Computed values

Calculations on N/Cu(110) (single adatom) with transition-state theory on PBEsol with r²SCAN+rVV10's prefactor (remark: the same calculation in r2SCAN+rVV10 missed its lab check on barriers) yield a Γ_hop per path in the second easiest direction at 25 °C of 0.00044 s⁻¹, a Γ_hop per path in the second easiest direction at 100 °C of 0.83 s⁻¹, a Γ_hop per path in the second easiest direction at 250 °C of 4500 s⁻¹ and a Γ_hop per path in the second easiest direction at 400 °C of 520000 s⁻¹.
Calculations on one adsorbed Zn atom on the bare (10-10) surface of GaN with transition-state theory on PBEsol with r²SCAN+rVV10's prefactor (remark: the same calculation in r2SCAN+rVV10 missed its lab check on barriers) yield a Γ_hop per path in the second easiest direction at 25 °C of 0.059 s⁻¹, a Γ_hop per path in the second easiest direction at 100 °C of 55 s⁻¹, a Γ_hop per path in the second easiest direction at 250 °C of 130000 s⁻¹ and a Γ_hop per path in the second easiest direction at 400 °C of 9.9e+06 s⁻¹.
Calculations on one Ru adatom on O/W(110) (θ_O = 0.5 ML, 2×1 order, O in threefold hollows) with transition-state theory on RPBE with r²SCAN+rVV10's prefactor (remark: the same calculation in r2SCAN+rVV10 missed its lab check on barriers; the search for paths was incomplete; the adatom is metastable, as it's lower once it enters or rearranges the surface) yield a Γ_hop per path in the second easiest direction at 25 °C of 7.4e-08 s⁻¹, a Γ_hop per path in the second easiest direction at 100 °C of 0.00064 s⁻¹, a Γ_hop per path in the second easiest direction at 250 °C of 20 s⁻¹ and a Γ_hop per path in the second easiest direction at 400 °C of 6000 s⁻¹.
With transition-state theory on RPBE with PBEsol's prefactor, we obtain for Rh/Ir(110) (single adatom) (remark: the same calculation in r2SCAN+rVV10 missed its lab check on barriers) a Γ_hop per path in the second easiest direction at 25 °C of 4.2e-10 s⁻¹, a Γ_hop per path in the second easiest direction at 100 °C of 8.7e-06 s⁻¹, a Γ_hop per path in the second easiest direction at 250 °C of 0.73 s⁻¹ and a Γ_hop per path in the second easiest direction at 400 °C of 390 s⁻¹.
With transition-state theory on rev-vdW-DF2, we obtain for a single Au atom adsorbed on the pristine β-Mo2N(001) surface (remark: the same calculation in r2SCAN+rVV10 missed its lab check on barriers) a Γ_hop per path in the second easiest direction at 25 °C of 6.9e-05 s⁻¹, a Γ_hop per path in the second easiest direction at 100 °C of 0.15 s⁻¹, a Γ_hop per path in the second easiest direction at 250 °C of 1000 s⁻¹ and a Γ_hop per path in the second easiest direction at 400 °C of 130000 s⁻¹.
With transition-state theory on r²SCAN+rVV10 with rev-vdW-DF2's prefactor, we obtain for one Cu atom adsorbed on bare β-Mo2N-type tetragonal W2N(001) (remark: this method missed its lab check on barriers; the program warned about an electronic state; the slab's magnetism may be an artefact; the surface is metastable, as it has a lower form) a Γ_hop per path in the second easiest direction at 25 °C of 1.2e-06 s⁻¹, a Γ_hop per path in the second easiest direction at 100 °C of 0.0074 s⁻¹, a Γ_hop per path in the second easiest direction at 250 °C of 160 s⁻¹ and a Γ_hop per path in the second easiest direction at 400 °C of 40000 s⁻¹.
Calculations on a single F adatom on bare AlN(10-10) with transition-state theory on rev-vdW-DF2 with r²SCAN+rVV10's prefactor (remark: the same calculation in r2SCAN+rVV10 missed its lab check on barriers) yield a Γ_hop per path in the second easiest direction at 25 °C of 3.8e-35 s⁻¹, a Γ_hop per path in the second easiest direction at 100 °C of 1.5e-25 s⁻¹, a Γ_hop per path in the second easiest direction at 250 °C of 1.4e-14 s⁻¹ and a Γ_hop per path in the second easiest direction at 400 °C of 1.7e-08 s⁻¹.
Calculations on Cu/Rh(110) (single adatom) with transition-state theory on RPBE with PBEsol's prefactor (remark: the same calculation in r2SCAN+rVV10 missed its lab check on barriers) yield a Γ_hop per path in the second easiest direction at 25 °C of 3.1e-05 s⁻¹, a Γ_hop per path in the second easiest direction at 100 °C of 0.082 s⁻¹, a Γ_hop per path in the second easiest direction at 250 °C of 670 s⁻¹ and a Γ_hop per path in the second easiest direction at 400 °C of 98000 s⁻¹.
With transition-state theory on r²SCAN+rVV10, we obtain for one adsorbed Rh atom on the bare (110) surface of InAs (remark: this method missed its lab check on barriers; the adatom is metastable, as it's lower once it enters or rearranges the surface; it lies within the top layers, so is no ordinary adatom) a Γ_hop per path in the second easiest direction at 25 °C of 1.2e-14 s⁻¹, a Γ_hop per path in the second easiest direction at 100 °C of 2.1e-09 s⁻¹, a Γ_hop per path in the second easiest direction at 250 °C of 0.0021 s⁻¹ and a Γ_hop per path in the second easiest direction at 400 °C of 4.3 s⁻¹.
With transition-state theory on r²SCAN+rVV10, we obtain for a single Mo adatom on Mo(211) (remark: this method missed its lab check on barriers; the program warned about an electronic state; the slab's magnetism may be an artefact) a Γ_hop per path in the second easiest direction at 25 °C of 2.6e-27 s⁻¹, a Γ_hop per path in the second easiest direction at 100 °C of 1.7e-19 s⁻¹, a Γ_hop per path in the second easiest direction at 250 °C of 1.3e-10 s⁻¹ and a Γ_hop per path in the second easiest direction at 400 °C of 1.1e-05 s⁻¹.
Calculations on Mo/Ag(110) (single adatom) with transition-state theory on RPBE with r²SCAN+rVV10's prefactor (remark: the same calculation in r2SCAN+rVV10 missed its lab check on barriers; the adatom is metastable, as it's lower once it enters or rearranges the surface) yield a Γ_hop per path in the second easiest direction at 25 °C of 0.00020 s⁻¹, a Γ_hop per path in the second easiest direction at 100 °C of 0.36 s⁻¹, a Γ_hop per path in the second easiest direction at 250 °C of 1900 s⁻¹ and a Γ_hop per path in the second easiest direction at 400 °C of 210000 s⁻¹.
With transition-state theory on rev-vdW-DF2 with r²SCAN+rVV10's prefactor, we obtain for one adsorbed Cu atom on the bare (110) surface of InP (remark: the same calculation in r2SCAN+rVV10 missed its lab check on barriers) a Γ_hop per path in the second easiest direction at 25 °C of 0.024 s⁻¹, a Γ_hop per path in the second easiest direction at 100 °C of 15 s⁻¹, a Γ_hop per path in the second easiest direction at 250 °C of 23000 s⁻¹ and a Γ_hop per path in the second easiest direction at 400 °C of 1.3e+06 s⁻¹.
With transition-state theory on HSE06//r²SCAN+rVV10 with r²SCAN+rVV10's prefactor, we obtain for a single Ru adatom on bare GaAs(110) (remark: the same calculation in r2SCAN+rVV10 missed its lab check on barriers; it lies within the top layers, so is no ordinary adatom; functionals disagree on its spin) a Γ_hop per path in the second easiest direction at 25 °C of 1.2e-16 s⁻¹, a Γ_hop per path in the second easiest direction at 100 °C of 5.8e-11 s⁻¹, a Γ_hop per path in the second easiest direction at 250 °C of 0.00018 s⁻¹ and a Γ_hop per path in the second easiest direction at 400 °C of 0.69 s⁻¹.
Calculations on a single Rh adatom on bare NiSi(010), in the setting Pnma, whose b is the shortest axis with transition-state theory on rev-vdW-DF2 with r²SCAN+rVV10's prefactor (remark: the same calculation in r2SCAN+rVV10 missed its lab check on barriers; the thin slab distorts; the surface is metastable, as it has a lower form) yield a Γ_hop per path in the second easiest direction at 25 °C of 8.3e-35 s⁻¹, a Γ_hop per path in the second easiest direction at 100 °C of 2.2e-25 s⁻¹, a Γ_hop per path in the second easiest direction at 250 °C of 1.3e-14 s⁻¹ and a Γ_hop per path in the second easiest direction at 400 °C of 1.2e-08 s⁻¹.
With transition-state theory on r²SCAN+rVV10, we obtain for a single Cu adatom on bare wurtzite ZnO(10-10) (remark: this method missed its lab check on barriers) a Γ_hop per path in the second easiest direction at 25 °C of 4.6e-05 s⁻¹, a Γ_hop per path in the second easiest direction at 100 °C of 0.12 s⁻¹, a Γ_hop per path in the second easiest direction at 250 °C of 940 s⁻¹ and a Γ_hop per path in the second easiest direction at 400 °C of 140000 s⁻¹.
With transition-state theory on rev-vdW-DF2, we obtain for one adsorbed Al atom on the bare (110) surface of RuAl (remark: the same calculation in r2SCAN+rVV10 missed its lab check on barriers) a Γ_hop per path in the second easiest direction at 25 °C of 0.00041 s⁻¹, a Γ_hop per path in the second easiest direction at 100 °C of 0.77 s⁻¹, a Γ_hop per path in the second easiest direction at 250 °C of 4200 s⁻¹ and a Γ_hop per path in the second easiest direction at 400 °C of 490000 s⁻¹.